Simulation summary

1. Cr3NiN (P-4m2, tetragonal): DFT-HSE06 (remark: doubtful: it includes the strain energy of another functional's geometry) energy of formation 0.60 eV per atom
2. La2HfScGa4 (P4/mmm): DFT-PBEsol energy of formation -0.53 eV per atom
3. Sc2In3YP6 (P3m1, trigonal): SCAN (remark: doubtful: it includes the strain energy of another functional's geometry) energy of formation -0.81 eV per atom
4. TiPd2In (P4/mmm, tetragonal): DFT-r2SCAN energy of formation -0.60 eV per atom
5. MnFe5Ga6 (Immm, orthorhombic): DFT-HSE06 (remark: not the ground state; doubtful: it includes the strain energy of another functional's geometry) energy of formation -0.01 eV per atom
6. Ti3Co4Pt (R-3m, rhombohedral): DFT-r2SCAN energy of formation -0.36 eV per atom
7. Ti4SnC2Se (P-6m2, hexagonal): r2SCAN+rVV10 (remark: doubtful: it includes the strain energy of another functional's geometry) energy of formation -1.06 eV per atom
8. HgMgSeTe (Pmn21): SevenNet-l3i5 (machine-learned potential) energy of formation -0.63 eV per atom